| Formula | Symmetry | System | Method | Remark | Gallium-69 contact hyperfine constant [MHz] | Ga-69 dipolar hyperfine constant A_dip (A∥ = A_iso + 2A_dip) [MHz] |
|---|---|---|---|---|---|---|
| wurtzite GaN | P6₃mc | defect pair of a manganese-on-gallium substitution and a hydrogen interstitial defect, charge 0, spin 5/2, about C3v symmetry, nucleus: Ga with 4 N at 1.94 to 1.99 Å, 4.46 Å from the atom with the most spin | HSE06 | the isotropic part lacks core polarization | 16.5 | 1.23 |